- H2O* → OH* + H* on EtCp-precovered Ru(0001) (1.9 EtCp/nm²), 1.59 nm² cell: rev-vdW-DF2 (remark: this method missed its lab check on clean surfaces' barriers; the clean surface's cell may differ in width) ETS(covered) − ETS(clean), both relative to the gas phase -0.08 eV
- the reaction MoF5* + BH2* → MoF4* + BH2F* on Mo(110) precovered with 23.2 B per nm², 1.12 nm² cell: rev-vdW-DF2 (remark: this method missed its lab check on clean surfaces' barriers; the clean surface's value is doubtful; the barrier may be too low, as DFT didn't follow the whole path; only an estimate, as no saddle converged; further bonds break past the saddle) ETS(covered) − ETS(clean), both relative to the gas phase 2.56 eV
- the reaction Ir(EtCp)(cod)* → Ir(cod)* + (EtCp)* on Ir(111) precovered with 3.7 NH per nm², 1.61 nm² cell, cod: 1,5-cyclooctadiene: RPBE//rev-vdW-DF2 (remark: the search may have missed a lower arrangement of the layer; the saddle is mainly another motion than the bond's breaking; it binds differently on the clean surface; the clean surface's value is doubtful) ETS(covered) − ETS(clean), both relative to the gas phase 0.73 eV
- reaction CoCp(CO)2* → Co(cyclo[CCHCHCHCH])(CO)2* + H* on Si-terminated CoSi2(111) precovered with 16.1 Si per nm², 1.49 nm² cell: optB88-vdW//rev-vdW-DF2 (remark: the same calculation in rev-vdW-DF2 missed its lab check on clean surfaces' barriers; the barrier may be too high, as the path starts above the reactants' lowest state; the barrier may be too low, as DFT didn't follow the whole path; it binds differently on the clean surface) ETS(covered) − ETS(clean), both relative to the gas phase 0.30 eV
- reaction Ni(iPr-amd)2* → Ni(CH3CH(CH3)NC(CH3)NC(CH3)CH3)(iPr-amd)* + H* on Al/Ni-terminated NiAl(110) precovered with 2.4 CH3 per nm², 1.64 nm² cell, iPr-amd: N,N'-diisopropylacetamidinate: optB88-vdW//rev-vdW-DF2 (remark: the same calculation in rev-vdW-DF2 missed its lab check on clean surfaces' barriers; the surface itself rearranges; the clean surface was searched harder than the layer) ETS(covered) − ETS(clean), both relative to the gas phase -0.30 eV
- reaction Al(N(CH3)2)2* → Al(N(CH3)2)* + N(CH3)2* on Al-terminated θ-CuAl2(001) precovered with 13.7 O per nm², 1.46 nm² cell: RPBE//rev-vdW-DF2 (remark: the layer has a lower arrangement that the search missed; the saddle has no imaginary mode on a rigid slab; the surface itself rearranges; the layer rearranges into a lower form than its reference; may include a further rebuilding of the surface) ETS(covered) − ETS(clean), both relative to the gas phase -1.46 eV
- reaction cyclo[CCCHCHCH]* → CHCHCHCC* on Al-terminated RuAl(100) precovered with 5.6 Cl per nm², 1.07 nm² cell: RPBE//rev-vdW-DF2 (remark: the search may have missed a lower arrangement of the layer) ETS(covered) − ETS(clean), both relative to the gas phase 0.78 eV
- reaction Rh(acac)(cod)* → Rh(cod)* + acac* on Rh(111) precovered with 0.6 acac per nm², 1.57 nm² cell, acac: acetylacetonate, cod: 1,5-cyclooctadiene: r2SCAN+rVV10//rev-vdW-DF2 (remark: the same calculation in rev-vdW-DF2 missed its lab check on clean surfaces' barriers; DFT didn't follow the whole path; the slab's lower magnetic state isn't used; the clean surface's value is doubtful) ETS(covered) − ETS(clean), both relative to the gas phase 0.00 eV
- bond cleavage in SiH3N(CH3)2* yielding SiH2N(CH3)2* and H* on the Ni/Si-terminated (111) facet of NiSi decorated with Si adatoms at 2.6 nm⁻², 1.16 nm² cell: RPBE//rev-vdW-DF2 (remark: the saddle is mainly another motion than the bond's breaking; the clean surface's value is doubtful; it binds differently on the clean surface) ETS(covered) − ETS(clean), both relative to the gas phase 0.60 eV
- dissociation of adsorbed SiH3CH3 into adsorbed SiH2CH3 and H on F-covered, Si-terminated tetragonal MoSi2(112) (14.5 F nm⁻²), 1.24 nm² cell: r2SCAN+rVV10//rev-vdW-DF2 (remark: the same calculation in rev-vdW-DF2 missed its lab check on clean surfaces' barriers; the layer has a lower arrangement that the search missed; the surface itself rearranges; the layer rearranges into a higher form than its reference, and a lower one may exist; may include a further rebuilding of the surface; it binds differently on the clean surface) ETS(covered) − ETS(clean), both relative to the gas phase 0.45 eV
- reaction SiH3Cl* → SiH3* + Cl* on Si-terminated NiSi2(111) precovered with 3.3 (EtCp) per nm², 1.54 nm² cell: rev-vdW-DF2 (remark: this method missed its lab check on clean surfaces' barriers; the layer has a lower arrangement that the search missed; the barrier may be too high, as the path starts above the reactants' lowest state; the surface itself rearranges; the search may have missed a lower arrangement of the layer; the clean surface's cell may differ in width) ETS(covered) − ETS(clean), both relative to the gas phase 0.90 eV